DFT results

A (001) film of Co5Ni2 (approx. thickness: 11 Å, orientation: {210} (parent cubic basis)) was studied in PBEsol, where its work function equals 4.37 eV.
The (010) face of Y2CrMoCSi2 (Cm, No. 8) (d_slab = 3.7 Å) was studied in HSE06 (remark: doubtful), where its electron affinity equals 3.47 eV.
The (001) face of Zr3CoGe2 (Pnma, No. 62) (d_slab = 5.2 Å) was studied in r2SCAN+rVV10, where its density of states within about 0.2 eV of the Fermi level equals 0.761 states/eV per atom.
HfVF6 (Fm-3m) was studied in QSGW, where its calculated gap between filled and empty levels equals 7.034 eV.
Within r²SCAN, Se substituting for P in InGa2AlP4 (I-4) (1 in 16) is found to have a lattice constant a of 5.606 Å, a lattice constant c of 11.10 Å, a mean distance from the doped site to its 4 nearest neighbours of 2.582 Å and a change in volume per atom of 1.013 %.
Within PBEsol, the (001) surface of FeCoNi (Pnma) (11.2 Å film) is found to have a mean distance to the nearest neighbour of 2.394 Å, a distance between the film's outermost nuclei of 9.710 Å and a shortest distance between two atoms of 2.350 Å.
Au8Cu7Mo (Cmmm, No. 65) (far configuration) was studied in PET-MAD-S 1.6 (machine-learned potential), where its interaction energy of the pair (negative for attraction) equals -0.038 eV.
The Co_Ni defect (site 3 of 3) in WNi7 (P-6m2, No. 187) (1 out of 21) was studied in HSE06 (remark: doubtful: a missing or small moment may come from starting with too little spin, or none), where its substitution energy equals 0.88 eV.
Cd4HgSSe4 (Imm2) was studied in r²SCAN, where its calculated band gap equals 0.72 eV.
Within PBEsol, Mo3RuN4 (P-6m2) is found to have a density of states within about 0.4 eV of the Fermi level of 0.546 states/eV per atom.
The Cd_Pt defect in Pt2B (P63/mmc, No. 194) (1 out of 16) was studied in PBEsol, where its substitution energy equals 0.19 eV.
Within r²SCAN, the (010) face of Mg2CuNiGe2 (Ibam, No. 72) (d_slab = 18.5 Å) is found to have a surface energy of 0.90 J/m2.